With r²SCAN on HSE06 geometries, we obtain for Ti on In's site next to a vacancy of In in bixbyite In2O3 (Ia-3) (charge -1, spin 1/2, on the In site with 6 O at a mean 2.18 Å and the In site with 6 O at a mean 2.19 Å, about C1 symmetry, nucleus: In with 6 O at 2.16 to 2.20 Å, 2.2 Å from the atom with the most spin) (remark: this charge is never the stable one; the isotropic part lacks core polarization) an A_iso(¹¹⁵In) of -170 MHz and an axial hyperfine parameter b for indium-115 (with A∥ = a + 2b) of -0.63 MHz.